Calculated properties

a free-standing (010) film of 6 cation layers cut from non-polar orthorhombic (Pbcn) ZrO2, indexed on a 5.0 × 5.6 × 5.2 Å cell, with 2 H2O taken up on each face per 26 Å² cell; r2SCAN on r2SCAN+rVV10 geometries (remark: not checked against measurements; the Pbcn crystal isn't quite a minimum; it may have no barrier to the lower form; only metastable); energy relative to the bulk monoclinic (P21/c) phase and free H2O at 0 K 104.7 meV per cation
free-standing (010) slab of polar orthorhombic (Pca21) Hf0.5Zr0.5O2 with 6 cation layers, polar axis c, Hf and Zr in alternate planes, with 2 H2O taken up on each face per 27 Å² cell; r2SCAN on r2SCAN+rVV10 geometries (remark: not checked against measurements); energy relative to the bulk monoclinic (P21/c) phase and free H2O at 0 K 6.9 meV per cation